Calculated properties

## LaPt3Be2 (P6/mmm, no. 191)
DFT (r2SCAN) results
energy of formation: -1.02 eV/atom

## BiMoO4Cl (C2/m, no. 12)
HSE06+D3 results
energy of formation: -1.57 eV/atom

## CeCo2Ge2 (I4/mmm, no. 139)
DFT (r2SCAN) results
energy of formation: -0.54 eV/atom

## ThSnF6 (P21/m, no. 11)
r²SCAN+rVV10 results
energy of formation: -3.70 eV/atom

## LaGdAc2O6 (Pm, no. 6)
DFT (r2SCAN) results
energy of formation: -3.62 eV/atom

## SrCCl (C2/m, no. 12)
r²SCAN+rVV10 results
energy of formation: -1.51 eV/atom

## SrLaAl6 (P-6m2)
DFT (r2SCAN) results
energy of formation: -0.33 eV/atom

## ThRhZn (Pnma, no. 62)
DFT (r2SCAN) results
energy of formation: -0.78 eV/atom

## KLu4Au5 (P4/mmm, no. 123)
r²SCAN+rVV10 results
energy of formation: -0.77 eV/atom

## Ta7Mo2Pb (P4/nmm, no. 129)
r²SCAN+rVV10 results
energy of formation: -0.02 eV/atom

## La2Rh3Ga (R-3m, no. 166)
DFT (r2SCAN) results
energy of formation: -0.86 eV/atom

## Cs2YbI2F2 (I4/mmm, no. 139)
r²SCAN+rVV10 results
energy of formation: -2.59 eV/atom

## Cs2Ge2O3 (I213)
DFT (r2SCAN) results
energy of formation: -1.56 eV/atom

## Zn3(PO4)2 (P1, no. 1)
r²SCAN+rVV10 results
energy of formation: -2.16 eV/atom
observed: Zn3(PO4)2 (phase not stated): formation enthalpy -2899.5 kJ/mol, or -2.3116 eV/atom (298 K)

## Ti4Nb2Ga2C5 (P-3m1)
DFT (r2SCAN) results
energy of formation: -0.79 eV/atom

## Nb2Mo3Si2N8 (P-6m2, no. 187), non-spin-polarized
DFT (r2SCAN) results
energy of formation: -0.92 eV/atom

## Zr2Ga2SiTe (Cmcm, no. 63)
r²SCAN+rVV10 results
energy of formation: -0.71 eV/atom

## Cs2Mo3As3 (P-6m2, no. 187), non-spin-polarized
r²SCAN+rVV10 results
energy of formation: -0.44 eV/atom

## AgBiSbTe4 (R3m, no. 160)
r²SCAN+D4 results
energy of formation: -0.08 eV/atom

## IrB3S3 (R3m, no. 160)
DFT (r2SCAN) results
energy of formation: -0.35 eV/atom

## Au3PO4 (C2/c)
DFT (r2SCAN) results
energy of formation: -0.89 eV/atom

## Ca2Ir5B2As (P4/mbm, no. 127)
DFT (r2SCAN) results
energy of formation: -0.49 eV/atom

## CsAlH4 (I41/amd, no. 141)
DFT (r2SCAN) results
energy of formation: -0.30 eV/atom
observed: CsAlH4 (phase not stated): formation enthalpy -165 kJ/mol, or -0.285 eV/atom (298 K)

## Ti2BCl2 (R-3m, no. 166)
rev-vdW-DF2 results
energy of formation: -1.39 eV/atom

## BaCN2 (R-3m)
r²SCAN+rVV10 results
energy of formation: -0.95 eV/atom
observed: BaCN2 (phase not stated): formation enthalpy -63.6 kcal/mol (298 K)

## Ba4NTe2Cl (P4mm)
r²SCAN+rVV10 results
energy of formation: -1.76 eV/atom

## Heusler LuPd2Sn
DFT (r2SCAN) results
energy of formation: -0.89 eV/atom

## NaNi3O6 (C2/m, no. 12)
DFT (r2SCAN) results
energy of formation: -1.18 eV/atom

## La (Im-3m), no spin
DFT (r2SCAN) results
energy of formation: 0.12 eV/atom

## Ca2Ta2O7 (Fd-3m, no. 227)
DFT (r2SCAN) results
energy of formation: -3.31 eV/atom

## Ca2FeO3Cl (P4/nmm, no. 129)
r²SCAN+U+rVV10 results
energy of formation: -2.65 eV/atom

## YBiO2Cl2 (P4mm)
DFT (r2SCAN) results
energy of formation: -2.42 eV/atom